First-principles data

[r2SCAN+D4] Al2CdS3Se in #1, Br atom occupying a Se lattice site, on 1 of 5 sublattice sites (remark: doubtful: it includes the strain energy of another functional's geometry): substitution energy E_sub = 1.78 eV
[LC-ωPBE] Sn3Ge12Si in P3m1, C substituting for Sn (site 2 of 3), 1 in 9 (remark: doubtful): theoretical largest energy gap near the Fermi level = 4.122 eV, theoretical ε(lowest unoccupied) − ε(highest occupied) = 4.122 eV
[r2SCAN] SnIn3Sr3Ge2H3 in #146: crystallographic density D_x = 5.283 g/cm3, average nearest-neighbour interatomic distance = 2.292 angstrom, cell parameter a = 7.813 angstrom, c-axis lattice parameter = 15.60 angstrom, mean bond length at the Ge site for 3-fold coordination = 2.660 angstrom, mean bond length at the Sn site for 3-fold coordination = 2.809 angstrom
[HSE06] ZnHgCd2S4 in #1, neutral vacant S site (next to 1 Cd, 2 Hg and 1 Zn), calculated in a cell of 32 atoms: theoretical largest energy gap near the Fermi level = 2.297 eV, theoretical ε(lowest unoccupied) − ε(highest occupied) = 2.297 eV
[r2SCAN] Rh3Ir3Ti2 in #187, neutral vacant Ti site (site 1 of 2), calculated in a cell of 24 atoms: electronic density of states near the Fermi level (within about 0.4 eV) = 0.759 states/eV per atom
[r2SCAN] Ga2Sr2Ge in #12, (001) face, 10.5-Å-thick slab: average nearest-neighbour interatomic distance = 2.837 angstrom, z_max − z_min of the slab's atomic positions = 8.638 angstrom, minimum distance between any two atoms = 2.483 angstrom
[r2SCAN] Ga6InAs6Sb in #8, neutral vacant Ga site (site 3 of 6), calculated in a cell of 42 atoms (remark: doubtful): net μ_spin per cell = 0.250 Bohr magnetons, largest single-site spin moment (m_max) = 0.051 Bohr magnetons
[HSE06] Sb4SeTe5 in #44 (remark: doubtful: it includes the strain energy of another functional's geometry): formation energy from the elements = 0.07 eV atom⁻¹
[PBEsol+DMFT] FeCaBa2O6 in #225: largest lasting magnetic moment of any d shell in the paramagnetic regime = 2.662 Bohr magnetons, largest instantaneous d-shell magnetic moment = 2.966 Bohr magnetons
[optB88-vdW] Al4Ga2P3Sb3 in #6, neutral Cu interstitial, 48-atom cell, μ_i = μ_i(pure element) (remark: doubtful: it includes the strain energy of another functional's geometry): ΔE_f = 1.88 eV
[HSE06] InNi4Ca2Sb3 in #21, Sr atom occupying a Ca lattice site, on 1 of 6 sublattice sites (remark: doubtful: it includes the strain energy of another functional's geometry): substitution energy E_sub = -0.05 eV
[rev-vdW-DF2] Ta5Se2 in #139: formation energy from the elements = -0.39 eV atom⁻¹
[PET-OMat-S+D3(BJ) (machine-learned potential)] Ga4InP4As in #160, (11-20) face, 7.9-Å-thick slab: specific surface energy = 0.88 J/m2
[PBEsol] MoZr2Ti2C5 in #160: electronic density of states near the Fermi level (within about 0.4 eV) = 0.271 states/eV per atom
[HSE06] Ti6C5 in #12: electronic density of states near the Fermi level (within about 0.4 eV) = 0.219 states/eV per atom
[PET-OMat-S (machine-learned potential)] Ag2Mn2AsS6 in #12 (remark: not the ground state): shear modulus (VRH average) = 15.05 GPa, modulus of elasticity (Hill average) = 40.05 GPa, Poisson's ratio (Voigt–Reuss–Hill average) = 0.330, isotropic aggregate V_P = 3.701 km/s, polycrystalline shear wave velocity = 1.863 km/s, Debye temperature from elastic constants = 226.8 K
[PBEsol] Ba3SiO in #74, neutral vacant Ba site (site 1 of 2), 30-atom cell, μ_i = μ_i(pure element): ΔE_f = 1.91 eV
[SCAN] silver aluminum diselenide (AgAlSe2) in #166, (11-20) face, 7.4-Å-thick slab: EA = 3.96 eV
[SG4] Al4CuNi2Pt in #99, (110) face, 8.2-Å-thick slab (remark: doubtful: it includes the strain energy of another functional's geometry): specific surface energy = 1.57 J/m2
[HSE06] Au5Y3 in #189, (10-10) face, 12.6-Å-thick slab: work function Φ = 3.40 eV
[HSE12] Sn3Mg4Ba2Sb in #115 (remark: doubtful): electronic density of states near the Fermi level (within about 0.4 eV) = 0.180 states/eV per atom
[r2SCAN] Sc10As3Se3 in #157, neutral vacant Sc site (5-fold site), calculated in a cell of 48 atoms: electronic density of states near the Fermi level (within about 0.4 eV) = 0.698 states/eV per atom
[PBEsol] MoNbTa2B4 in #38, neutral H interstitial, 24-atom cell, μ_i = μ_i(pure element): ΔE_f = 0.69 eV
[r2SCAN] WTa2Ge6 in #21: electronic density of states near the Fermi level (within about 0.2 eV) = 0.266 states/eV per atom
[HSE06] AlZn8Pt6 in #148, (10-11) face, 11.7-Å-thick slab: work function Φ = 4.48 eV
[PBEsol+DMFT] GaFeMn6N2 in #225, neutral antisite Ga on the Fe sublattice, calculated in a cell of 40 atoms: largest lasting magnetic moment of any d shell in the paramagnetic regime = 2.953 Bohr magnetons, largest instantaneous d-shell magnetic moment = 3.278 Bohr magnetons
[r2SCAN] ZrPtSi2 in P21/m, neutral Pt vacancy, 32-atom cell: mean outward NN displacement Δr around the defect = -0.204 angstrom, maximum displacement of a host atom from its unrelaxed position = 0.231 angstrom
[PBEsol] VCo4Al5 in P4/mmm, (101) surface, 5.5 Å film: electronic density of states near the Fermi level (within about 0.2 eV) = 0.835 states/eV per atom, spin polarisation in the vicinity of the Fermi level = -35.46 %, largest single-site spin moment (m_max) = 1.349 Bohr magnetons
[r2SCAN-L] GaMo2C MAX phase, Bi atom occupying a Mo lattice site, on 1 of 16 sublattice sites: electronic density of states near the Fermi level (within about 0.4 eV) = 0.613 states/eV per atom
[rev-vdW-DF2] 2H-WS2 in P63/mmc, sheet, 2 layers: hole eff. mass (directional harmonic avg.) = 1.015 m0
[r2SCAN] Hg2CuTi-type CoMn2Ge (remark: doubtful: the average over energy may be far from the value at the Fermi level itself, and can even change the other way): electronic density of states near the Fermi level (within about 0.4 eV) = 0.602 states/eV per atom, spin polarisation in the vicinity of the Fermi level = -38.38 %
[HSE06] Zn2Cd3SeTe4 in #160: theoretical largest energy gap near the Fermi level = 1.358 eV, theoretical ε(lowest unoccupied) − ε(highest occupied) = 1.358 eV